Computed values

According to r2SCAN, Ba2GeIr3O12 (R-3m) has an average Bader volume of Ba of 26.7 Å3, an average Bader volume of Ge of 5.8 Å3, an average Bader volume of Ir of 11.1 Å3 and an average Bader volume of O of 12.6 Å3.
At the r²SCAN+rVV10 level, Y6SbSe5 (C2/m) shows an average Bader volume of Y of 16.2 Å3, an average Bader volume of Sb of 39.1 Å3 and an average Bader volume of Se of 31.8 Å3.
According to r2SCAN, Hf2FeZn (P4/mmm) has an average Bader volume of Hf of 15.4 Å3, an average Bader volume of Fe of 18.7 Å3 and an average Bader volume of Zn of 18.1 Å3.
At the r2SCAN level, Sm3Rh2 (R-3) shows an average Bader volume of Sm of 21.8 Å3 and an average Bader volume of Rh of 28.3 Å3.
At the r²SCAN+U level, brannerite-type UTi2O6 shows an average Bader volume of U of 16.6 Å3, an average Bader volume of Ti of 6.9 Å3 and an average Bader volume of O of 13.8 Å3.
At the r2SCAN level, In3Sn4 (I4/mmm) shows an average Bader volume of In of 26.2 Å3 and an average Bader volume of Sn of 27.7 Å3.
According to r²SCAN+U, FeCr2O4 (Cmcm) has an average Bader volume of Fe of 9.1 Å3, an average Bader volume of Cr of 7.5 Å3 and an average Bader volume of O of 10.7 Å3.
At the r2SCAN level, La3IrPt2 (C2/m) shows an average Bader volume of La of 22.9 Å3, an average Bader volume of Ir of 29.3 Å3 and an average Bader volume of Pt of 29.4 Å3.
According to r2SCAN, PdIrF6 (R-3) has an average Bader volume of Pd of 14.8 Å3, an average Bader volume of Ir of 12.0 Å3 and an average Bader volume of F of 13.1 Å3.
According to r2SCAN, Ba2Pt6BAs (R-3m) has an average Bader volume of Ba of 23.4 Å3, an average Bader volume of Pt of 20.9 Å3, an average Bader volume of B of 7.0 Å3 and an average Bader volume of As of 16.7 Å3.
According to r²SCAN+rVV10, C14H2F10N2O2 (P21/c) has an average Bader volume of C of 7.6 Å3, an average Bader volume of H of 2.3 Å3, an average Bader volume of O of 16.1 Å3, an average Bader volume of N of 13.2 Å3 and an average Bader volume of F of 14.8 Å3.
According to r2SCAN, inverse Heusler TiFe2Co has an average Bader volume of Ti of 9.3 Å3, an average Bader volume of Fe of 13.0 Å3 and an average Bader volume of Co of 13.8 Å3.
According to r2SCAN, Zr3Pt4 (R-3) has an average Bader volume of Zr of 12.7 Å3 and an average Bader volume of Pt of 22.3 Å3.
At the r2SCAN level, IrAuSn2 (P-3m1) shows an average Bader volume of Ir of 21.9 Å3, an average Bader volume of Au of 23.4 Å3 and an average Bader volume of Sn of 19.3 Å3.
At the r2SCAN level, BaSrMgWO6 (F-43m) shows an average Bader volume of Ba of 20.5 Å3, an average Bader volume of Sr of 16.5 Å3, an average Bader volume of Mg of 4.5 Å3, an average Bader volume of W of 8.4 Å3 and an average Bader volume of O of 13.2 Å3.
According to r2SCAN, TiTa2Nb (P4/mmm) has an average Bader volume of Ti of 11.6 Å3, an average Bader volume of Ta of 20.9 Å3 and an average Bader volume of Nb of 17.8 Å3.